{"formula": "amorphous InGaZnO_x (In/Ga/Zn molar ratio 2/1/1)", "case": "O atom (bonded to 3 Ga; 3.43 Å from the defect) at an O vacancy holding one H (charge +1; as H on metal; the missing O was bonded to 2 In, 1 Ga and 1 Zn; nearest metals In at 2.1 Å, Zn at 2.2 Å, In at 2.2 Å, Ga at 2.5 Å and Zn at 3.0 Å)", "xc": "HSE06 on r2SCAN geometries", "remark": "such values missed their lab check; a learned potential made the glass", "quadrupole coupling C_Q of ¹⁷O [MHz]": 5.25}
{"formula": "monoclinic (P21/c) ZrO2 with Y on 6.25% of the cation sites and compensating vacancies on 1.56% of the O sites", "case": "clamped to the polar phase's (111) plane at +2% biaxial strain, in its own lowest orientation, one quasi-random Zr30Y2O63 cell", "xc": "PBEsol", "remark": "not checked against measurements", "mean static permittivity (at fixed strain)": 21.6, "static permittivity normal to the film (at fixed strain, with its long axis at about 55° to the film's normal, its twofold axis at about 55° to the film's normal and the normal within its obtuse angle)": 22.1, "mean optical permittivity": 5.36, "lowest principal static permittivity (at fixed strain)": 18.4, "middle principal static permittivity (at fixed strain)": 22.9, "highest principal static permittivity (at fixed strain)": 23.5}
{"formula": "W(110), with half a layer of O in threefold hollows (2×1)", "case": "etch step HCl(g) → Cl (on 3 W) + H (on 1 O) (HCl splitting its H-Cl bond, starting over W and O), cell area 1.13 nm²", "xc": "r2SCAN+rVV10", "remark": "not checked against measurements; no saddle was found", "activation barrier (from the start of the path) [eV]": 0.00}
{"formula": "Si3H8 adsorbed on Si-terminated tetragonal WSi2(112)", "xc": "r2SCAN+rVV10//rev-vdW-DF2", "remark": "the same calculation in rev-vdW-DF2 missed its lab check on binding energies", "harmonic free energy of adsorption at 10 Pa (200 °C) [eV]": 0.70, "harmonic free energy of adsorption at 10 Pa (300 °C) [eV]": 0.94, "harmonic free energy of adsorption at 10 Pa (400 °C) [eV]": 1.18}
{"formula": "gas-phase dissociative electron attachment e⁻ + C6F14 → n-C4F9⁻ + C2F5", "case": "parent molecule: perfluorohexane", "xc": "ωB97M-V//ωB97X-D3(BJ)", "remark": "not checked against measurements", "thermochemical threshold energy at 0 K [eV]": 1.57}
{"formula": "*RhF₂ → *RhF + *F over Rh(111)", "xc": "harmonic transition-state theory on r2SCAN+rVV10//rev-vdW-DF2", "remark": "the same calculation in rev-vdW-DF2 missed its lab check on barriers; no saddle, as the path falls straight to the products; the slab's lower magnetic state isn't used", "log10 of the forward rate constant in s⁻¹ (200 °C)": 7.4, "log10 of the forward rate constant in s⁻¹ (300 °C)": 8.5, "log10 of the forward rate constant in s⁻¹ (400 °C)": 9.3, "log10 of the backward rate constant in s⁻¹ (300 °C, per site at unit coverages)": 10.4}
{"formula": "gas-phase reaction SiCl(CH3)3 + Si(OH)2(OSiH3)2 → Si(CH3)3(OSi(OH)(OSiH3)2) + HCl", "case": "second reactant: a molecular model of a geminal silanol; surface modeled: silica", "xc": "transition-state theory with Eckart tunneling on PBE0-D3(BJ)//ωB97X-D3(BJ)", "remark": "not checked against measurements", "log10 of the rate constant in cm³ molecule⁻¹ s⁻¹ (100 °C, high-pressure limit)": -31.2, "log10 of the rate constant in cm³ molecule⁻¹ s⁻¹ (200 °C, high-pressure limit)": -28.2, "log10 of the rate constant in cm³ molecule⁻¹ s⁻¹ (300 °C, high-pressure limit)": -26.2, "log10 of the rate constant in cm³ molecule⁻¹ s⁻¹ (400 °C, high-pressure limit)": -24.8}
{"formula": "antifluorite Ir₂P", "case": "single-crystalline, (001) top surface, I ∥ [110], specularity parameter p = 0 at all surfaces", "xc": "r2SCAN + a Boltzmann size-effect model", "remark": "not checked against measurements; its bulk resistivity comes from a calculation that missed its lab check; the lattice has imaginary phonons at 295 K in one or more functionals", "thin-film resistivity at 295 K (5 nm thick) [μΩ cm]": 10.8, "thin-film resistivity at 295 K (10 nm thick) [μΩ cm]": 7.48, "thin-film resistivity at 295 K (20 nm thick) [μΩ cm]": 5.62}
{"formula": "dissociative electron attachment to gas-phase CoCl₂(PH₃) producing CoCl₂⁻ and PH₃", "xc": "ωB97M-V//ωB97X-D3(BJ)", "remark": "not checked against measurements", "thermochemical threshold energy at 0 K [eV]": -1.90}
{"formula": "Ga in place of one Si atom 5.1 Å below the Si-terminated PtSi(011) surface", "case": "axes b < a < c", "xc": "RPBE on rescaled rev-vdW-DF2 geometries", "remark": "the same calculation in rev-vdW-DF2 missed its lab check on pure metals", "substitution energy (Ga taken from gaseous GaH3 minus 3/2 H2, Si returned to solid Si) [eV]": -1.35}
{"formula": "bare Cu(111) slab", "case": "inhibitor layer of hexanethiol (bound by HexSH → C6H13S* + ½ H2), supercell area of 1.48 nm²", "xc": "rev-vdW-DF2//r2SCAN+rVV10", "remark": "r2SCAN+rVV10 missed its lab check on layers' densities and losses", "saturation coverage (until sites run out or further molecules gain over 1.3 eV less than the first) [molecules per nm²]": 6.1}
{"formula": "SiClN(CH₃)₂* dissociation into N(CH₃)₂* + SiCl* on the silicon-terminated (210) surface of TiSi (b < c < a setting)", "xc": "harmonic transition-state theory on optB88-vdW//rev-vdW-DF2", "remark": "the same calculation in rev-vdW-DF2 missed its lab check on barriers; the saddle has no imaginary mode on a rigid slab", "log10 of the forward rate constant in s⁻¹ (200 °C)": 3.3, "log10 of the forward rate constant in s⁻¹ (300 °C)": 5.2, "log10 of the forward rate constant in s⁻¹ (400 °C)": 6.5, "log10 of the backward rate constant in s⁻¹ (300 °C, per site at unit coverages)": 9.5}
{"formula": "polar orthorhombic (Pca21) Hf0.5Zr0.5O2 with Sc on 6.25% of the cation sites and compensating vacancies on 1.56% of the O sites", "case": "clamped to the polar phase's (001) plane at -1% biaxial strain, in its own lowest orientation, one quasi-random Hf15Zr15Sc2O63 cell", "xc": "LDA", "remark": "not checked against measurements", "energy relative to the polar Pca21 film [meV per formula unit]": 0.0}
{"formula": "the gas-phase protolysis Nb((CH3)3CN)(N(CH3)2)3 + HCOOH → Nb((CH3)3CN)(N(CH3)2)2(HCOO) + HN(CH3)2", "xc": "ωB97X-D3(BJ)", "reaction entropy at 298 K and 1 bar [J/(mol K)]": -0.6, "zero-point contribution to the reaction enthalpy [kJ/mol]": 5.0}
{"formula": "MgO(111) hydroxylated to 13.1 bridging OH per nm²", "case": "reaction O-H* + MgCp2 → O-Mg(C5H5)* + CpH (first ligand exchange), surface supercell of 0.91 nm²", "xc": "r2SCAN+rVV10", "remark": "this method missed its lab check on barriers; a higher saddle may lie on the way; crowded by its periodic images", "activation barrier (from the adsorbed state) [eV]": 0.90, "transition-state energy (relative to the separated reactants) [eV]": -0.60, "reverse barrier (from the adsorbed products) [eV]": 0.57, "overall barrier (largest rise from any state to a later one, desorption included) [eV]": 0.90}
{"formula": "pristine RuAl (110) facet", "case": "Si atom (bonded to N and 3 C; one of 2 alike) of intact adsorbed SiMe3(NHSiMe3), at a coverage of 1.00/nm²", "xc": "r2SCAN ΔSCF on r2SCAN+rVV10 geometries", "remark": "its lab check passed, but had no case like this; at best metastable, as a reacted form is lower; the hole is probably overscreened in this small cell", "core-level Si 2p3/2 binding energy (from the Fermi level, calibrated to one measured line) [eV]": 100.74}